Calculated properties

We ran r²SCAN shifted to the HSE06 gap on Ba₁₁Os₄O₂₄ (barium osmium oxide) (space group I4₁/a) and found that its refractive index extrapolated to infinite wavelength is 2.40, its electronic dielectric constant is 5.74, its refractive index at a wavelength of 589 nm is 2.34, its long-wavelength Δn is 0.051, its optical anisotropy Δn (589 nm) is 0.206 and its absorption threshold for vertical transitions at α = 1 μm⁻¹ is 1.35 eV.

When CuCr₂P₄O₁₄ (space group P2₁/c) is calculated with r²SCAN+U shifted to the HSE06 gap, the refractive index extrapolated to infinite wavelength is 1.67, the electronic dielectric constant is 2.80, the refractive index at a wavelength of 589 nm is 1.69, the long-wavelength Δn is 0.028, the optical anisotropy Δn (589 nm) is 0.034 and the Abbe no. is 41.

We ran r²SCAN shifted to the HSE06 gap on Ca6AsN2Br3 (space group C2/m) and found that its refractive index extrapolated to infinite wavelength is 2.20, its electronic dielectric constant is 4.83, its refractive index at a wavelength of 589 nm is 2.33, its long-wavelength Δn is 0.009, its optical anisotropy Δn (589 nm) is 0.033 and its Abbe no. is 10.

When K₂Li₃GaO₄ (potassium lithium gallium oxide) (space group P2₁/c) is calculated with r²SCAN shifted to the HSE06 gap, the refractive index extrapolated to infinite wavelength is 1.67, the electronic dielectric constant is 2.79, the refractive index at a wavelength of 589 nm is 1.69, the long-wavelength Δn is 0.011, the optical anisotropy Δn (589 nm) is 0.012 and the Abbe no. is 46.

When KIn2CrF6 (space group Pnnm) is calculated with r²SCAN+U shifted to the HSE06 gap, the refractive index extrapolated to infinite wavelength is 1.75, the electronic dielectric constant is 3.06, the refractive index at a wavelength of 589 nm is 1.80, the long-wavelength Δn is 0.032, the optical anisotropy Δn (589 nm) is 0.037 and the Abbe no. is 20.

When Cs₃RuF₇ (cesium ruthenium fluoride) (space group P4/mbm) is calculated with r²SCAN shifted to the HSE06 gap, the refractive index extrapolated to infinite wavelength is 1.56, the electronic dielectric constant is 2.45, the refractive index at a wavelength of 589 nm is 1.58, the long-wavelength Δn is 0.007, the optical anisotropy Δn (589 nm) is 0.007 and the absorption threshold for vertical transitions at α = 1 μm⁻¹ is 6.08 eV.

When PbFeIO6 (space group P312) is calculated with r²SCAN shifted to the HSE06 gap, the refractive index extrapolated to infinite wavelength is 2.07, the electronic dielectric constant is 4.27, the refractive index at a wavelength of 589 nm is 2.14, the long-wavelength Δn is 0.042, the optical anisotropy Δn (589 nm) is 0.046 and the Abbe no. is 17.

When Lu6SeO12 (space group R-3) is calculated with r²SCAN shifted to the HSE06 gap, the refractive index extrapolated to infinite wavelength is 1.98, the electronic dielectric constant is 3.91, the refractive index at a wavelength of 589 nm is 2.01, the long-wavelength Δn is 0.005, the optical anisotropy Δn (589 nm) is 0.000 and the Abbe no. is 41.

We ran r²SCAN+rVV10 shifted to the HSE06 gap on Cs2SnSb2S6 (space group P-3) and found that its refractive index extrapolated to infinite wavelength is 2.40, its electronic dielectric constant is 5.74, its refractive index at a wavelength of 589 nm is 2.70, its long-wavelength Δn is 0.242, its optical anisotropy Δn (589 nm) is 0.497 and its absorption threshold for vertical transitions at α = 1 μm⁻¹ is 2.14 eV.

We ran r²SCAN shifted to the HSE06 gap + SOC on SrPbTe₂ (strontium lead telluride) (space group R3̄m) and found that its refractive index extrapolated to infinite wavelength is 3.16, its electronic dielectric constant is 10.0, its refractive index at a wavelength of 589 nm is 3.74, its long-wavelength Δn is 0.143, its optical anisotropy Δn (589 nm) is 0.008 and its absorption threshold for vertical transitions at α = 1 μm⁻¹ is 1.41 eV.

When LaAgO₂ (lanthanum silver oxide) (space group P6₃/mmc) is calculated with r²SCAN shifted to the HSE06 gap, the refractive index extrapolated to infinite wavelength is 2.06, the electronic dielectric constant is 4.24, the refractive index at a wavelength of 589 nm is 2.14, the long-wavelength Δn is 0.067, the optical anisotropy Δn (589 nm) is 0.089 and the Abbe no. is 19.

When Na₂HgF₆ (sodium mercury fluoride) (space group Pnnm) is calculated with r²SCAN shifted to the HSE06 gap, the refractive index extrapolated to infinite wavelength is 1.71, the electronic dielectric constant is 2.91, the refractive index at a wavelength of 589 nm is 1.82, the long-wavelength Δn is 0.133, the optical anisotropy Δn (589 nm) is 0.173 and the Abbe no. is 7.1.

When K2CdSn (space group Cmcm) is calculated with r²SCAN shifted to the HSE06 gap, the refractive index extrapolated to infinite wavelength is 3.43, the electronic dielectric constant is 11.8, the refractive index at a wavelength of 589 nm is 4.16, the long-wavelength Δn is 0.842, the optical anisotropy Δn (589 nm) is 2.642 and the absorption threshold for vertical transitions at α = 1 μm⁻¹ is 0.63 eV.

When BaCa₂Ti₂O₇ (barium calcium titanium oxide) (space group I4/mmm) is calculated with r²SCAN shifted to the HSE06 gap, the refractive index extrapolated to infinite wavelength is 2.15, the electronic dielectric constant is 4.61, the refractive index at a wavelength of 589 nm is 2.22, the long-wavelength Δn is 0.044, the optical anisotropy Δn (589 nm) is 0.050 and the Abbe no. is 21.

We ran r²SCAN shifted to the HSE06 gap on Tl₂Se₂O₅ (space group P1) and found that its refractive index extrapolated to infinite wavelength is 1.94, its electronic dielectric constant is 3.78, its refractive index at a wavelength of 589 nm is 2.00, its long-wavelength Δn is 0.108, its optical anisotropy Δn (589 nm) is 0.122 and its Abbe no. is 23.

We ran r²SCAN+rVV10 shifted to the HSE06 gap on Na₂LaAcS₄ (sodium lanthanum actinium sulfide) (space group P2/m) and found that its refractive index extrapolated to infinite wavelength is 2.20, its electronic dielectric constant is 4.82, its refractive index at a wavelength of 589 nm is 2.30, its long-wavelength Δn is 0.109, its optical anisotropy Δn (589 nm) is 0.127 and its Abbe no. is 15.